* Cd2SeTe (space group P4/nmm), (100) surface, 8.3 Å film: hybrid DFT (HSE06) IP 5.34 eV
* SnCdAg2S2Se2 (space group Fmm2), O on the S site, substituted fraction x = 1/8: DFT (PBEsol) ΔE_sub -0.46 eV
* CuSr2Si (space group R3m), (11-20) facet, 10.4 Å slab: hybrid DFT (HSE06) work function Φ 2.84 eV
* GdKTe2 (space group R-3m): DFT (PBEsol) maximum local spin moment 6.954 μ_B
* Zn2Cr3HfN2 (space group Cm): DFT (r2SCAN) average bond length from Cr to its 3 closest atoms 2.035 Å, average bond length from Hf to its 3 closest atoms 2.176 Å
* Na2TiNi2S4 (space group C2/m): SevenNet-0 (machine-learned potential) shear modulus (VRH average) 15.65 GPa, Hill-averaged Young's modulus 42.35 GPa, Poisson's ratio (Voigt–Reuss–Hill average) 0.353, aggregate compressional wave velocity V_P 4.306 km s⁻¹, transverse sound velocity v_t of the polycrystalline aggregate 2.053 km s⁻¹, Debye temperature Θ_D from the average sound velocity 268.1 K
* tetragonal dimagnesium cobalt pentahydride: r²SCANh calculated largest eigenvalue gap in the neighborhood of the Fermi level 1.040 eV, calculated energy gap between occupied and unoccupied states 1.040 eV; vs measured: band gap = 2.0 eV (empty Mg p-states to valence band edge, X-ray absorption and emission)
* CuPd2Sc (space group I4/mmm): HSEsol calculated band-gap energy 0.00 eV
* Np2Se5 (space group P4_2/nmc): DFT (r2SCAN) near-Fermi-level density of states (DOS, window half-width ≈ 0.4 eV) 0.802 states/eV per atom, spin polarization near E_F 80.53 %, maximum local spin moment 3.542 μ_B
* RhRu4Sc5 (space group P4/mmm), (101) facet, 9.3 Å slab: DFT (r2SCAN) near-Fermi-level density of states (DOS, window half-width ≈ 0.2 eV) 0.804 states/eV per atom
* Pt6ZnSb (space group Fm-3m): vdW-DF2 near-Fermi-level density of states (DOS, window half-width ≈ 0.4 eV) 0.561 states/eV per atom
* In4N2PSb (space group Amm2), Te on the Sb site, substituted fraction x = 1/4: r²SCAN-L (remark: doubtful: it includes the strain energy of another functional's geometry) ΔE_sub -0.61 eV
* AgAu5 (space group Amm2), neutral H at an interstitial site, 36-atom simulation cell: DFT (r2SCAN) near-Fermi-level density of states (DOS, window half-width ≈ 0.4 eV) 0.271 states/eV per atom
* ZnBeMgTe3 (space group P3m1), (11-20) facet, 8.5 Å slab: MS0 (remark: doubtful: it includes the strain energy of another functional's geometry) E_surf 0.28 J/m2
* Ni4Ta3 (space group I4/mmm), (100) facet, 6.3 Å slab: SOGGA calculated band-gap energy 0.00 eV
* SnInI3 (space group R-3), neutral missing Sn atom, 30-atom simulation cell: hybrid DFT (HSE06) calculated energy gap between occupied and unoccupied states 1.206 eV